WN₁₈ (P3̄, #147) by r²SCAN+rVV10 → bulk modulus 12 GPa
CoScO3 (Ibca) by DFT-r2SCAN → bulk modulus 179 GPa
KBa7Fe3GeS16 (Pm) by r²SCAN+rVV10 → computed E_gap 0.00 eV
CoFeSi₂ (P2₁, #4), (0 2 1) surface by DFT-r2SCAN → surface energy σ 2.19 J m⁻²
Bi₄SrS₇ (Cm, #8) by DFT-HSE06 → computed E_gap 1.62 eV
Nb₆Zr₇N₁₅ (C2/m, #12) by DFT-r2SCAN → modulus of rigidity 134 GPa, E 336 GPa
AlSc₂Cu₃O₆ (P3̄m1, #164) by the study of doping limits (r²SCAN, against HSE06's band edges) → p-type doping limit above the VBM -0.69 eV, n-type doping limit below the conduction band minimum 2.82 eV
As₂O₅ (Pnma, #62) by r²SCAN+rVV10 → net spin moment 0.00 μ_B/atom
Al₂Sr₃N₄ (Pnna, #52) by DFT-r2SCAN → heat of formation -1.22 eV per atom
LiAgGa2O4 (Pc), (101) surface by DFT-r2SCAN → surface energy σ 1.12 J m⁻²
GeMoO₄ (P2/c, #13), (1 1 0) surface by r²SCAN+U → surface energy σ 1.21 J m⁻²
Hg₃MgS₄ (I4̄2m, #121) by DD-RSH-CAM with spin-orbit coupling → computed excess of the smallest direct bandgap over the fundamental bandgap at the DD-RSH-CAM level 0.00 eV